Calculated properties

DFT-r2SCAN run on orthorhombic Zr2BeN in Cmcm finished: total magnetic moment per atom = 0.00 μB/atom
r2SCAN+rVV10 run on YInSe2Br2 in Pmm2 finished: total magnetic moment per atom = 0.00 μB/atom